Computed values

## amorphous InGaZnO4 of low density (5.53 g/cm³), In atom (neighbours O at 2.07, 2.13, 2.14, 2.24 and 2.27 Å; nearest metal Ga at 3.02 Å; 7.21 Å from the defect) at an O vacancy holding one H (charge 0; as H on metal; the missing O was bonded to 1 In and 2 Ga; nearest metals Ga at 1.7 Å, In at 2.3 Å, Ga at 2.5 Å, Ga at 3.5 Å and Zn at 3.6 Å)
LAK on r²SCAN geometries results
remark: a learned potential made the glass; it may ionize in a larger cell; this form is never the stable one in HSE06
s contribution to the local spin moment in the PAW sphere: 0.005 electrons
l = 1 projected spin population in the atom's PAW augmentation sphere: 0.001 electrons
on-site d spin population (PAW sphere): 0.000 electrons

## amorphous In-Zn-O with In:Zn = 1:3, In atom (neighbours O at 2.07, 2.11, 2.18 and 2.21 Å; nearest metal Zn at 3.12 Å; 1.87 Å from the defect) with the most spin in its sphere at an O vacancy (charge +1; the missing O was bonded to 1 In and 3 Zn; nearest metals In at 1.9 Å, Zn at 2.2 Å, Zn at 2.5 Å, Zn at 2.5 Å and In at 3.3 Å)
LAK on r²SCAN geometries results
remark: a learned potential made the glass; it may ionize in a larger cell; this form is never the stable one in HSE06
s contribution to the local spin moment in the PAW sphere: 0.108 electrons
l = 1 projected spin population in the atom's PAW augmentation sphere: 0.071 electrons
on-site d spin population (PAW sphere): 0.002 electrons